Calculated properties

According to transition-state theory on rev-vdW-DF2//r2SCAN+rVV10 (no better than guessing on published processes), the initial uptake of bis(ethylbenzene)molybdenum after the inhibitor pyridine (100 Pa; a layer with a one-molecule gap in each cell wherever it stays) on bare Mo(110) versus amorphous SiO2 with 4.1 OH per nm² (precursor at 10 Pa) (remark: this method missed its lab check on sticking probabilities; first steps on ideal surfaces, not a film's selectivity; one patch of a glass that a learned potential made; the limits are for a further step that takes 1 s or no time; the slab has a lower form; this approach missed its lab check on selectivity; uptake on Mo(110) is rough; uptake on SiO2 is rough) has a lower limit of the common logarithm of the Mo(110)-to-SiO2 uptake-rate ratio at 150 °C of -11.5, a lower limit of the common logarithm of the Mo(110)-to-SiO2 uptake-rate ratio at 250 °C of -9.4, a lower limit of the common logarithm of the Mo(110)-to-SiO2 uptake-rate ratio at 350 °C of -7.9, an upper bound for the uptake rate on Mo(110) relative to that on SiO2, as log10, at 150 °C of -9.2, an upper bound for the uptake rate on Mo(110) relative to that on SiO2, as log10, at 250 °C of -4.8 and an upper bound for the uptake rate on Mo(110) relative to that on SiO2, as log10, at 350 °C of -1.9.